Butanethiol adsorbed on bare Mo(110) (1.12 nm² cell) was studied in r2SCAN+rVV10, where its supercell dipole moment change due to adsorption, positive when the positive end points to the vacuum equals 0.58 e Å, its work-function shift on adsorption equals -0.96 eV, its ΔE$_{ZPE}$ of adsorption equals 0.02 eV and its entropy change upon adsorption within the harmonic approximation, T = 250 °C, p = 1 bar equals -190 J/(mol K).
Within PBE0-D3(BJ)//ωB97M-V, the gas-phase reaction W(OtBu)6 → W(OH)(OtBu)5 + Me2C=CH2 (remark: not checked against measurements) is found to have a single-step enthalpy barrier at 298 K of 189.8 kJ mol⁻¹.
Within PBEsol ΔSCF on r2SCAN+rVV10 geometries, a Cl atom (bonded to 3 Ru of the surface) of reacted SOCl2 (split into OS (on Ru) and 2 × Cl (on Ru)) on (2×2)-O/Ru(0001) (0.25 ML, hcp hollow) (coverage 0.99 per nm²) (remark: not checked against measurements; other products may be lower) is found to have a chemical shift of the chlorine 2p3/2 binding energy relative to chlorine bonded to sulfur in SOCl$_2$ vapour, corrected by adding the work function of the adsorbate-free surface of -2.55 eV.
Within r2SCAN ΔSCF on r2SCAN+rVV10 geometries, an N atom (bonded to 2 C and Si, and to Si of the surface; one of 2 alike) of intact adsorbed SiH2(NMe2)2 on p(2×2) asymmetric-dimer reconstruction of clean Si(100) (coverage 0.85 per nm²) (remark: its lab check passed, but had no case like this; partly dissociated, with a bond stretched by over 18%) is found to have a BE(N 1s) relative to E$_{vac}$ of the surface prior to adsorption (single-line experimental calibration) of 404.38 eV.